Computed values

[r2SCAN meta-GGA] Al3Ir (space group P63/mmc), free-standing 0.56 nm diameter [10-10] nanowire, 12-atom Al9Ir3 repeat unit (remark: not checked against measurements; partly reconstructed from the ideal cut): excess energy over the bulk crystal (0 K) = 1.245 eV/atom, excess energy per nominal surface area (0 K) = 1.83 J/m²
[RPBE on rescaled r2SCAN geometries] platinum dialuminide (PtAl2) (space group Fm-3m), free-standing 2.92 nm thick (110) film, 14-layer slab (remark: not checked against measurements): excess energy over the bulk crystal (0 K) = 0.090 eV/atom, excess energy per nominal surface area (0 K) = 1.20 J/m²
[PBEsol on rescaled r2SCAN geometries] OsAl (space group Pm-3m), free-standing 0.78 nm thick (111) film, atomic layers: 9, termination: Al on both faces (remark: not checked against measurements): excess energy over the bulk crystal (0 K, surplus atoms referred to Al metal) = 0.492 eV/atom, excess energy per nominal surface area (0 K, surplus atoms referred to Al metal) = 2.28 J/m²
[r2SCAN meta-GGA] IrAl (space group Pm-3m), free-standing 5.08 nm thick (110) film, 24-layer slab (remark: not checked against measurements): excess energy over the bulk crystal (0 K) = 0.065 eV/atom, excess energy per nominal surface area (0 K) = 1.97 J/m²
[RPBE on rescaled r2SCAN geometries] Ni2Al3 (space group P-3m1), free-standing 1.19 nm diameter [0001] nanowire, 40 atoms per repeat, as Al24Ni16 (remark: not checked against measurements): excess energy over the bulk crystal (0 K) = 0.480 eV/atom, excess energy per nominal surface area (0 K) = 1.64 J/m²